According to B3LYP-D4/C-PCM, the third transition state in the aqueous cleavage of the Ge-Ge bond of Ge(GeH3)(OH)2-GeH3 (a cluster model of germanium) by F⁻ (no further explicit waters, etchant at 1 mol/L, associative path; at this point: H transfer) has a length of the Ge–Ge bond to the leaving group of 4.081 Å and an absolute value of the imaginary frequency of 1371 cm-1.
At the r²SCAN-D4//ωB97X-D3(BJ) level, Al(CH3)2Cl + (CH3)3CNH2 → Al((CH3)3CNH)(CH3)Cl + CH4 (protonolysis, gas phase) shows a Δ_rH(298 K) of -96.4 kJ/mol.
According to r²SCAN, an O atom (of a hydroxyl; neighbours Ga at 1.83 Å (which has 4 O), Zn at 2.11 Å (5 O), In at 2.47 Å (4 O); H at 1.015 Å; 1.02 Å from the defect) at interstitial H (charge -1; as a hydroxyl; nearest metals Ga at 2.3 Å, Zn at 2.6 Å, Ga at 2.6 Å, In at 2.8 Å and In at 2.8 Å) in amorphous phase of In-Ga-Zn-O with 2:1:3 cation stoichiometry (remark: not checked against measurements; a learned potential made the glass; metals trap two of the electrons, and in HSE06 such forms are almost never as stable as charge +1; includes a lasting rearrangement of the glass; without the cell's charged background, about 0.2 eV higher per unit of positive charge; with the core hole its sign may differ) has an O 1s binding energy shift in the initial-state approximation, relative to the O mean in the pristine film of 0.19 eV and a defect-induced initial-state shift in the O 1s binding energy of the same atom of -0.22 eV.
According to ωB97M-V/C-PCM//B3LYP-D4, the aqueous oxidation of the Ge-Ge bond of Ge(OH)3-GeH3 (a cluster model of germanium) by H2O2 with HF (3 further explicit waters, etchant at 1 mol/L, its parts already together, an alternative to the lowest path found, multistep oxidation) (remark: this method missed its lab check; rough, as a constrained structure stands in for a saddle; ωB97M-V's barriers for Ge and SiGe are far above those from measured etch rates) has a free energy of activation ΔG_act (25 °C, max. rise from reactants or any prior minimum) of 124.0 kJ/mol.